3C-SiC (F-43m) with Cd on 3.12% of the C sites (1.5×10²¹ cm⁻³), periodic array of neutral dopants, at the undoped r2SCAN lattice, no spin-orbit coupling by HSE06 on r2SCAN geometries (remark: not checked against measurements) => calculated centroid of the second-lowest majority-spin impurity band in the band gap, measured from the valence band maximum 2.17 eV, calculated second-lowest majority-spin gap impurity band minimum relative to the VBM 1.98 eV, calculated E_top of the second-lowest majority-spin gap impurity band, referenced to E_V 2.36 eV, filled fraction of the second-lowest in-gap impurity band (majority spin) 100 %, fraction of the second-lowest majority-spin impurity band in the gap localized on Cd 28 %, projected weight on the cadmium dopant's neighbours of the second-lowest majority-spin impurity band in the band gap 28 %